At the LDA (SIESTA, on a learned potential's structure, single-ζ) level, a Σ = 11 (113) CSL boundary in copper with O inserted in void 1 and C in place of the loosely packed Cu atom shows a specific grain boundary resistance of 1.059 fΩ m².